First-principles data

[DFT-r2SCAN] Pd3Si (space group I-4, #82): ε_2^inter(0.5 eV) = 94, ε_2^inter(0.75 eV) = 46, ε_2^inter(1 eV) = 32, ε_2^inter(1.25 eV) = 29, ε_2^inter(1.5 eV) = 25, ε_2^inter(2 eV) = 16
[DFT-r2SCAN] MgPdZnGa2 (space group P2_1/m, #11): ε_2^inter(0.5 eV) = 38, ε_2^inter(0.75 eV) = 30, ε_2^inter(1 eV) = 28, ε_2^inter(1.25 eV) = 30, ε_2^inter(1.5 eV) = 38, ε_2^inter(2 eV) = 31
[r2SCAN+rVV10] Pt3AuBi8 (space group R-3, #148): ε_2^inter(0.5 eV) = 57, ε_2^inter(0.75 eV) = 45, ε_2^inter(1 eV) = 52, ε_2^inter(1.25 eV) = 48, ε_2^inter(1.5 eV) = 40, ε_2^inter(2 eV) = 33
[DFT-r2SCAN] Sc2Nb (space group C2/m, #12): ε_2^inter(3 eV) = 15, ε_2^inter(5 eV) = 6.5
[DFT-r2SCAN] Sr2RhAgC (space group P4/mmm): ε_2^inter(0.5 eV) = 5.9, ε_2^inter(0.75 eV) = 7.8, ε_2^inter(1 eV) = 9.4, ε_2^inter(1.25 eV) = 13, ε_2^inter(1.5 eV) = 14, ε_2^inter(2 eV) = 14
[DFT-r2SCAN] InGa3 (space group Cmcm): ε_2^inter(3 eV) = 8.0, ε_2^inter(5 eV) = 1.5
[DFT-r2SCAN] ScCdSn (space group Cmmm, #65): ε_2^inter(0.5 eV) = 53, ε_2^inter(0.75 eV) = 38, ε_2^inter(1 eV) = 29, ε_2^inter(1.25 eV) = 26, ε_2^inter(1.5 eV) = 34, ε_2^inter(2 eV) = 25
[DFT-r2SCAN] Zr2NiPtCu2In2 (space group P-4m2, #115): ε_2^inter(3 eV) = 15, ε_2^inter(5 eV) = 12
[DFT-r2SCAN] Ta2NbGa (space group P4/mmm, #123): ε_2^inter(0.5 eV) = 52, ε_2^inter(0.75 eV) = 39, ε_2^inter(1 eV) = 38, ε_2^inter(1.25 eV) = 39, ε_2^inter(1.5 eV) = 39, ε_2^inter(2 eV) = 31
[DFT-r2SCAN] Zr2Zn16Al (space group R3m, #160): ε_2^inter(0.5 eV) = 47, ε_2^inter(0.75 eV) = 45, ε_2^inter(1 eV) = 31, ε_2^inter(1.25 eV) = 28, ε_2^inter(1.5 eV) = 29, ε_2^inter(2 eV) = 29
[DFT-r2SCAN] AlB2-type chromium diboride: ε_2^inter(0.5 eV) = 25, ε_2^inter(0.75 eV) = 32, ε_2^inter(1 eV) = 30, ε_2^inter(1.25 eV) = 27, ε_2^inter(1.5 eV) = 24, ε_2^inter(2 eV) = 23
[DFT-r2SCAN] Tl2Ag2F7 (space group Cmmm, #65): ε_2^inter(3 eV) = 0.58, ε_2^inter(5 eV) = 1.3
[DFT-r2SCAN] Ba2MgAg (space group Cmcm, #63): ε_2^inter(3 eV) = 4.6, ε_2^inter(5 eV) = 3.3
[DFT-r2SCAN] CaZrRh2 (space group P4/mmm, #123): ε_2^inter(3 eV) = 9.6, ε_2^inter(5 eV) = 11
[DFT-r2SCAN] Ca3Ni2Sn3 (space group C2/m, #12): ε_2^inter(3 eV) = 9.7, ε_2^inter(5 eV) = 5.5
[DFT-r2SCAN] Mg4SnBi (space group C2/c, #15): ε_2^inter(3 eV) = 17, ε_2^inter(5 eV) = 4.0
[DFT-r2SCAN] V4GaC2As (space group P-6m2): ε_2^inter(0.5 eV) = 59, ε_2^inter(0.75 eV) = 47, ε_2^inter(1 eV) = 32, ε_2^inter(1.25 eV) = 31, ε_2^inter(1.5 eV) = 33, ε_2^inter(2 eV) = 20
[DFT-r2SCAN] Ti10Al3Sb3 (space group P-62m, #189): ε_2^inter(0.5 eV) = 44, ε_2^inter(0.75 eV) = 39, ε_2^inter(1 eV) = 37, ε_2^inter(1.25 eV) = 35, ε_2^inter(1.5 eV) = 29, ε_2^inter(2 eV) = 20
[DFT-r2SCAN] Pd8AuAs2 (space group C2/m, #12): ε_2^inter(3 eV) = 10, ε_2^inter(5 eV) = 5.8
[DFT-r2SCAN] YV2Ge2 (space group I4/mmm, #139): ε_2^inter(3 eV) = 12, ε_2^inter(5 eV) = 10
[DFT-r2SCAN] Sc2ZrPd3 (space group Cmmm): ε_2^inter(0.5 eV) = 51, ε_2^inter(0.75 eV) = 20, ε_2^inter(1 eV) = 14, ε_2^inter(1.25 eV) = 15, ε_2^inter(1.5 eV) = 11, ε_2^inter(2 eV) = 6.3
[DFT-r2SCAN] Ti3Ru2Pt (space group P4/mmm, #123): ε_2^inter(0.5 eV) = 60, ε_2^inter(0.75 eV) = 39, ε_2^inter(1 eV) = 30, ε_2^inter(1.25 eV) = 25, ε_2^inter(1.5 eV) = 22, ε_2^inter(2 eV) = 23
[DFT-r2SCAN] D03 PrMg3: ε_2^inter(0.5 eV) = 1.8, ε_2^inter(0.75 eV) = 12, ε_2^inter(1 eV) = 24, ε_2^inter(1.25 eV) = 31, ε_2^inter(1.5 eV) = 25, ε_2^inter(2 eV) = 18
[DFT-r2SCAN] Ba3Al2Sn2 (space group Immm, #71): ε_2^inter(0.5 eV) = 3.7, ε_2^inter(0.75 eV) = 8.0, ε_2^inter(1 eV) = 10, ε_2^inter(1.25 eV) = 11, ε_2^inter(1.5 eV) = 12, ε_2^inter(2 eV) = 14